First-principles data

| crystal | symmetry | system | functional | average DOS within approximately ±0.2 eV of the Fermi level [states/eV per atom] | spin polarisation near the Fermi level [%] | highest spin magnetic moment among all atomic sites [μB] |
|---|---|---|---|---|---|---|
| tetragonal Fe2Co3Pt3 | P4mm | at the lattice parameters of Fe2Co3Ni3 | LAK | 0.462 | -45.02 | 3.175 |